DFT (LDA) run on CdSe in P42/mnm, +1.2% shear strain between [110] and [001] finished: computed band gap = 0.42 eV; vs observed: unstrained CdSe (phase not stated): band gap 1.83 eV (single crystal, 80 K, direct)
hybrid DFT (HSE06) run on AuAlS₂ in C2/c, monoclinic, +0.75% biaxial strain parallel to (001) finished: computed band gap = 1.55 eV
DFT (r2SCAN) run on TiIrRhPt in Pmmm, orthorhombic finished: computed band gap = 0.00 eV
hybrid DFT (HSE06) run on CaGa₆ in P4/mmm, tetragonal finished: computed band gap = 0.00 eV